Calculated properties

| Formula | Case | Functional | Remark | Result |
|---|---|---|---|---|
| clean ruthenium (0001) surface | reaction BuPO3H2 → C4H10O3P* + H* (by C-H scission; BuPO3H2 = butylphosphonic acid), supercell area of 1.01 nm² | rev-vdW-DF2//r²SCAN+rVV10 | not checked against measurements | ΔE_rxn (separated reactants → adsorbed products, surface annealed) -1.75 eV |
| gaseous SnH2(tBu) | name: (tert-butyl)dihydridotin | B2GP-PLYP-D3(BJ)//ωB97X-D3(BJ) | not checked against measurements | vertical ionization potential 7.52 eV; IP_ad 6.80 eV; electron affinity (vertical) 1.22 eV; adiabatic electron affinity 1.81 eV; anion vertical detachment energy 2.21 eV |
| F-43m SiGe containing 7.3×10²⁰ cm⁻³ of P_Si defects (3.12% of Si sites) | ordered alloy, neutral dopants in a periodic supercell, undoped r2SCAN lattice parameters, without SOC | LAK on r²SCAN geometries | not checked against measurements | rigid-band EF − E_CBM of the pure host at equal electron concentration 0.226 eV; rigid-band DOS at EF of the host at the same n-type carrier concentration 5.1e+21 per eV per cm³ |
| Ti substituting for Sc at the Σ11 (113)[1-10] symmetric tilt grain boundary in L12 Al3Sc | substituting on the most open Sc site, one solute atom per 1.11 nm² | r²SCAN | not checked against measurements | segregation energy E_seg (zero: solute substituting in bulk Al3Sc, negative: bound) 0.28 eV |
| neutral Ge atom interacting with a neutral Bi atom in vacuum | lowest-energy state found, with respect to the isolated atoms | scalar-relativistic ωB97M-V | not checked against measurements | E_int at R = 0.8 Å 594.8 eV; E_int at R = 0.9 Å 364.8 eV; E_int at R = 1 Å 225.9 eV |
| amorphous HfO2 surface bearing 6.7 OH groups per nm² | isopropoxodimethylaluminium adsorbed, supercell area of 1.19 nm² | transition-state theory on rev-vdW-DF2//r²SCAN+rVV10 | not checked against measurements; includes a rearrangement of the surface; one patch of a glass that a learned potential made | kB T² d ln k_des/dT for molecular desorption at 250 °C 2.19 eV; log10(k_des/s⁻¹) for molecular desorption at 150 °C -5.2; log10(k_des/s⁻¹) for molecular desorption at 250 °C -0.2; log10(k_des/s⁻¹) for molecular desorption at 350 °C 3.2; log10(k_des/s⁻¹) for molecular desorption at 450 °C 5.6 |
| amorphous In-Ga-Zn oxide (In:Ga:Zn = 4:1:1) | O atom (of a hydroxyl; neighbours Zn at 1.92 Å (which has 5 O), In at 2.26 Å (5 O); H at 0.974 Å; 0.97 Å from the defect) at interstitial H (charge -1; as a hydroxyl; nearest metals Zn at 2.5 Å, In at 2.8 Å, In at 2.8 Å, Ga at 3.0 Å and Ga at 3.1 Å) | LAK ΔSCF on r²SCAN geometries | a learned potential made the glass; it may ionize in a larger cell; metals trap two of the electrons, and in HSE06 such forms are almost never as stable as charge +1; without the cell's charged background, about 0.2 eV higher per unit of positive charge | core-electron binding energy shift ΔCEBE of O 1s from the O mean in the defect-free film 0.59 eV |
| amorphous SiO2 surface bearing 4.1 OH groups per nm² | reaction O-H* + MoO2Cl2 → O-MoO2Cl* + HCl at a full inhibitor layer of 2,2,6,6-tetramethyl-3,5-heptanedione (enol) (bound by Hthd + OH* → C11H19O2* + H2O; 1.4 per nm²), supercell area of 1.45 nm² | r²SCAN+rVV10 | not checked against measurements; one patch of a glass that a learned potential made; the reference layer relaxed to a lower form; the slab has a lower form | apparent activation energy relative to the separated reactants 0.18 eV; activation barrier from the adsorbed state 0.80 eV; energy change of reaction from isolated reactants to adsorbed products -0.14 eV; energy of the separated products relative to the separated reactants 0.22 eV |
| (2×1)-reconstructed Si0.5Ge0.5(100) with each dimer atom capped by one H | reaction Ge-H* + Hf(NMe2)4 → Ge-Hf(NMe2)3* + HNMe2 (Hf(NMe2)4 = tetrakis(dimethylamido)hafnium), 10 Pa gas pressure, 1.22 nm² cell | transition-state theory on ωB97M-V//r²SCAN+rVV10 | r2SCAN+rVV10 missed its lab check on sticking probabilities; one random arrangement of the alloy | log10(r_net / s⁻¹) per site at 150 °C, competing reactions neglected -0.3; log10(r_net / s⁻¹) per site at 250 °C, competing reactions neglected -0.7; log10(r_net / s⁻¹) per site at 350 °C, competing reactions neglected -1.0; log10(r_net / s⁻¹) per site at 450 °C, competing reactions neglected -1.2 |
| dissociative attachment process e + Nb(SiH3)F4 → F⁻ + Nb(SiH3)F3 in the gas phase | - | PBE0-D3(BJ)//ωB97X-D3(BJ) | not checked against measurements | thermochemical onset at 0 K 1.89 eV |
| the Σ15 (5-12)[11-2] symmetric tilt grain boundary in rock-salt MgO | - | HSE | not checked against measurements | separation energy 1.62 J m-2 |
| amorphous InGaZnO4 quenched at 270 K/ps | O atom (bonded to 3 In and 1 Ga; 2.89 Å from the defect) at interstitial H (charge +1; as a hydroxyl; nearest metals In at 2.6 Å, In at 2.7 Å, In at 2.8 Å, Ga at 2.8 Å and Zn at 2.9 Å) | r²SCAN | not checked against measurements; a learned potential made the glass; includes a lasting rearrangement of the glass; without the cell's charged background, about 0.2 eV higher per unit of positive charge; with the core hole its sign may differ | initial-state chemical shift of the O 1s binding energy from its mean in the defect-free film 0.31 eV; O 1s binding energy shift in the initial-state approximation, relative to the same atom without the defect 0.10 eV |
| elemental silicon-I | pair made of Se at a substitutional site and a single vacancy, charge +1, spin 1/2, about Cs symmetry, nucleus: Si with 4 Si at 2.35 to 2.36 Å, 5.92 Å from the atom with the most spin, mean of 2 alike | PBEsol on HSE06 geometries | - | N↑ − N↓ in the atom's Voronoi cell 0.017 electrons |
| adsorbed CHCHCHCHCCH on the Si-terminated (011) facet of PtSi (axes chosen so that b < a < c) | - | RPBE//rev-vdW-DF2 | the same calculation in rev-vdW-DF2 missed its lab check | formation energy (reference species: CH4(g), H2(g)) 8.13 eV |
| wet-etch step in which NH3 in water breaks the Si-O bond of the SiO2 cluster model Si(OH)F2-OSiH3 | 3 added explicit waters, c(etchant) = 1 mol/L, along the associative path | DLPNO-CCSD(T)/CBS//B3LYP-D4 plus ωB97M-V/SMD solvation | this method missed its lab check; the change with temperature is unreliable | log10 of the per-bond transition state theory rate in s⁻¹ at 80 °C in 1 M etchant -0.4 |
| the gas-phase dissociative electron attachment e⁻ + HfCl3(NHMe) → HfCl3⁻ + NHMe | - | B2GP-PLYP-D3(BJ)//ωB97X-D3(BJ) | not checked against measurements | thermochemical onset at 0 K 3.16 eV |